We ran rev-vdW-DF2 on the band of the Si-O stretch of O bonded to Si and Y (the higher in wavenumber of 2 such; one mode per cell) at the reacting site after the step Y-O-H* + HfCl4 → Y-O-HfCl3* + HCl (earlier: YCp3 binds at O-H and loses Cp as CpH, then H2O replaces the grafted group's Cp with OH, releasing CpH (twice)) on α-cristobalite SiO2(101) with 4.9 single silanols per nm² (1.6 nm² cell) (remark: not checked against measurements; one OH had gained or lost an atom beforehand, which the equation doesn't show; the product may have lower forms) and found that its IR intensity per cell from the dynamic dipole normal to the surface is 340 km/mol.
When the band of the bend of OH bonded to two Zn (mixed with the bend of OH bonded to Ga; the higher in wavenumber of 2 such; one mode per cell) at the reacting site before the step O-H* + O-AlMe2* → (O)2AlMe* + CH4 (earlier: AlMe3 monomer binds at O-H and loses Me as CH4) on amorphous InGaZnO4 with 6.9 OH per nm² (1.2 nm² cell) is calculated with DFT (PBEsol) (remark: not checked against measurements; one small patch, and a learned potential made the glass; rough, from few k-points), the in-plane IR intensity per cell (x + y) is 57 km/mol.
We ran r2SCAN+rVV10 on the band of the C-C stretch of CH3 bonded to C (mixed with the rock of CH3 bonded to C; the higher in wavenumber of 2 such; one mode per cell) at the reacting site after the step Si-H* + Ru(EtCp)(dmpd) → Si-Ru(EtCp)* + Hdmpd (dmpd = 2,4-dimethylpentadienyl) on H/Si(100)-(2×1) at 1 ML coverage (one H on each dimerized Si) (1.2 nm² supercell) (remark: not checked against measurements; the product may have lower forms) and found that its IR intensity per cell from the dynamic dipole normal to the surface is 1.4 km/mol.
When the band of the bend of OH bonded to two Hf (mixed with the rock of CH3 bonded to Si; the lower in wavenumber of 2 such; one mode per cell) at the reacting site after the step N-H* + SiMe3(NMe2) → N-SiMe3* + HNMe2 on amine-functionalized monoclinic HfO2(001) (3.8 bridging NH2 per nm², 3.8 bridging OH per nm²) (1.1 nm² supercell) is calculated with r2SCAN+rVV10 (remark: not checked against measurements; the product may have lower forms), the IR intensity per cell from the dynamic dipole normal to the surface is 0.3 km/mol.
When the band of the antisymmetric Mo-O stretch of O bonded to three Mo and Si (the higher in wavenumber of 2 such; one mode per cell) at the reacting site after the step SiMe3(NMe2) → SiMe3* + NMe2* on Mo(110), with half a layer of O in threefold hollows (2×1) (1.1 nm² cell) is calculated with rev-vdW-DF2 (remark: not checked against measurements; the product may have lower forms), the IR intensity per cell from the dynamic dipole normal to the surface is 0.0 km/mol.
We ran rev-vdW-DF2 on the band of the antisymmetric N-H stretch of weakly hydrogen-bonded NH2 bonded to Si (one mode per cell) at the reacting site before the step N-HfCl(NH2)2* + NH3 → N-Hf(NH2)3* + HCl (earlier: HfCl4 binds at N-H and loses Cl as HCl, then NH3 replaces the grafted group's Cl with NH2, releasing HCl (twice)) on (0001) face of beta-Si3N4 carrying 6.0 NH2 sites and 6.0 NH sites per nm² (1.5 nm² supercell) (remark: not checked against measurements) and found that its IR intensity per cell from the dynamic dipole normal to the surface is 2.7 km/mol.
When the band of the O-H stretch of hydrogen-bonded OH bonded to two Al (the lower in wavenumber of 2 such; one mode per cell) at the reacting site before the step O-H* + O-Hf(OH)3* → (O)2Hf(OH)2* + H2O (earlier: HfCl4 binds at O-H and loses Cl as HCl, then H2O replaces the grafted group's Cl with OH, releasing HCl (three times)) on hydroxylated α-Al2O3(0001) slab bearing 15.3 bridging OH per square nanometer of surface (1.4 nm² supercell) is calculated with rev-vdW-DF2 (remark: not checked against measurements), the IR intensity per cell from the dynamic dipole normal to the surface is 120 km/mol.
When the band of the in-plane vibration of H bonded to three Ru (the higher in wavenumber of 2 such; one mode per cell) at the reacting site after the step MeOH → OMe* + H* (MeOH dissociates at a bond to H) on Ru(0001), with a quarter layer of O in hcp hollows (2×2) (1.0 nm² cell) is calculated with DFT (PBEsol) (remark: not checked against measurements; the product may have lower forms), the IR intensity per cell from the dynamic dipole normal to the surface is 0.8 km/mol.
We ran rev-vdW-DF2 on the band of the rock of CH3 bonded to N (the highest in wavenumber of 3 such; one mode per cell) at the reacting site after the step SiMe3* → SiMe2* + Me* (earlier: SiMe3(NMe2) dissociates at its bond to NMe2) on bare Ir(111) surface (1.0 nm² supercell) (remark: not checked against measurements; the product may have lower forms) and found that its IR intensity per cell from the dynamic dipole normal to the surface is 0.5 km/mol.
We ran r2SCAN+rVV10 on the band of the Al-N stretch of NH2 bonded to Al (mixed with the motion of the slab's own bonds; the lower in wavenumber of 2 such; 5 modes per cell) at the reacting site before the step N-H* + HfCl4 → N-HfCl3* + HCl on (10-10) surface of AlN with one NH2 group bonded to each outermost aluminum and one hydrogen atom to each outermost nitrogen (0.9 nm² supercell) (remark: not checked against measurements) and found that its IR intensity per cell from the dynamic dipole normal to the surface is 0.0 km/mol.